Calculated properties

| Formula | Space group | Method | Calculated smallest direct gap [eV] |
|---|---|---|---|
| HfLiRbF₆ | P312 | DFT-HSE06 | 9.482 |